Simulation summary

Rb2GeClBr3(1 0 0) surface [Immm], t_film = 7.8 Å by PBEsol -> E_vac − E_CBM 3.18 eV
In2Cd2O5(11-20) surface [R3m], t_film = 5.3 Å by LDA -> E_vac − E_CBM 5.25 eV
SnGeSiO6(11-20) surface [P312], t_film = 4.8 Å by HSE06 -> E_vac − E_CBM 5.49 eV
Al2In3As4Sb(0 1 0) surface [Imm2], t_film = 8.5 Å by HLE16 -> E_vac − E_CBM 4.69 eV
BaO, film, in (10-10) orientation,, approximately 8 Å thick, with Pb on the outermost Ba sites by SCAN+rVV10 -> E_vac − E_CBM 3.09 eV
Mo5S7SeTe2, two-dimensional (2D) nanosheet by HISS (remark: doubtful) -> E_vac − E_CBM 4.06 eV
PdZrSrTe3(0 1 0) surface [P21/m], t_film = 8.2 Å by HSE06 -> E_vac − E_CBM 3.60 eV
Cs2NiCl5 [I4mm], (100) surface, 7.2 Å film by r2SCAN -> E_vac − E_CBM 5.64 eV
Mg2K2Si2O7(10-10) surface [P-31m], t_film = 4.4 Å by SOGGA -> E_vac − E_CBM 1.16 eV
HgKS(0 0 1) surface [C2/m], t_film = 7.1 Å by r2SCAN -> E_vac − E_CBM 1.79 eV
Al2In3PSb4(0 1 0) surface [Cm], t_film = 4.4 Å by HSE06 -> E_vac − E_CBM 3.46 eV
TiZr2O6(1 0 0) surface [P42/mnm], t_film = 9.5 Å by r2SCAN -> E_vac − E_CBM 4.45 eV